Q: What does r²SCAN+rVV10 with HSE06 band edges give for a La(100) [Fm-3m] contact on AlP(110) [F-43m] (remark: this method failed a lab check: a barrier's change between two metals on one substrate)?
A: The Schottky barrier to the conduction band is 0.622 eV and the Schottky barrier to the valence band is 1.64 eV.

Task: estimate the DFT (r2SCAN) result for CuGa₃P₂Se₂ (P-4m2).
Answer: density 4.87 g/cm³, ΔE vs. competing phases 8 meV per atom and E_coh 3.57 eV/atom

Q: What does r²SCAN+rVV10 give for BaWO₄(001) [I4₁/a] with a Mg(0001) [P6₃/mmc] overlayer (remark: this method failed a lab check: work of separation)?
A: The work of interfacial separation is 0.437 J/m².

Task: estimate the a dielectric-dependent hybrid+SOC result for the β-Ga₁.₂₅Al₀.₇₅O₃/β-Ga₁.₇₅Al₀.₂₅O₃ interface, strained to β-Ga₂O₃ (001).
Answer: conduction band discontinuity ΔE_c (positive if higher in the second layer) -0.438 eV, calculated bandgap of the first layer 5.71 eV and calculated bandgap of the second layer 5.23 eV

Q: What does r²SCAN+rVV10 with HSE06 band edges give for HfSSe/WSe₂ bilayer (remark: this method failed a lab check: barrier for holes)?
A: The valence band discontinuity ΔE_v (positive if higher in the bottom layer) is 0.929 eV.

Task: estimate the r²SCAN+rVV10 result for Fe(100) [Im-3m] with a Cu₆Sn₅(110) [C2/c] overlayer.
Answer: work of interfacial separation 2.89 J/m², shortest interatomic distance across the interface 2.46 angstrom and contact potential difference Φ(film) − Φ(substrate) 0.621 eV

Task: estimate the DFT (r2SCAN) result for WRh (Pmma).
Answer: net spin moment 0.00 Bohr magnetons per atom

Task: estimate the r²SCAN+rVV10 result for BaSnO₃(100) [Pm-3m] with a V₂Se₉(110) [C2/c] overlayer.
Answer: work of interfacial separation 0.697 J/m², shortest interatomic distance across the interface 1.68 angstrom and interface dipole potential 0.480 eV

Task: estimate the HSE06 with spin-orbit coupling where it matters, at 300 K result for CdBeS2 (I-42d).
Answer: HSE06 density-of-states hole mass m_dh 0.90 m₀

Task: estimate the r²SCAN+rVV10 with HSE06 band edges result for Ga₂O₃(10-11) [R-3c]/BeS(100) [F-43m], fit 2.
Answer: valence band discontinuity ΔE_v (positive if higher in the film) -2.90 eV and conduction band discontinuity ΔE_c (positive if higher in the film) -2.34 eV

Task: estimate the r²SCAN with HSE06 band edges result for SiO₂ covered by Pd₃Ti (remark: a learned potential made the glass; doubtful).
Answer: Schottky barrier to the valence band 4.81 eV

Q: What does a learned potential, on a structure that it relaxed and DFT didn't give for ZnIn2SnO6 (R3) (partner: Ag(111), face: (1 0 4))?
A: The work of adhesion to Ag(111) from a machine-learning potential (structure relaxed with the potential, not with DFT) is 1.03 J/m².

Task: estimate the r²SCAN+rVV10 with HSE06 band edges result for TcP₃(100) [Pnma]/SnO₂(110) [P4₂/mnm].
Answer: valence band discontinuity ΔE_v (positive if higher in the film) 2.71 eV and conduction band discontinuity ΔE_c (positive if higher in the film) 0.807 eV

Q: What does r²SCAN+rVV10 give for FePt(101) [P4/mmm] with a PtIn₂(111) [Fm-3m] overlayer?
A: The work of interfacial separation is 2.37 J/m², the shortest interatomic distance across the interface is 2.71 angstrom and the contact potential difference Φ(film) − Φ(substrate) is -0.643 eV.

Q: What does r²SCAN+rVV10 give for NiAl(110) on CaO(001) (rock salt structure) (remark: this method failed a lab check: a work of adhesion's change between two substrates)?
A: The work of separation (WoS) is 1.00 J/m², the adhesion energy W_ad (capped at twice the metal's surface energy) is 0.997 J/m² and the contact angle θ is 120 deg.

Q: What does r²SCAN+rVV10 give for TiN(001)/N-terminated MoN(11−20)?
A: The work of separation (WoS) is 1.54 J/m², the adhesion energy W_ad (capped at twice the metal's surface energy) is 1.54 J/m² and the equilibrium interface separation d_eq is 2.24 angstrom.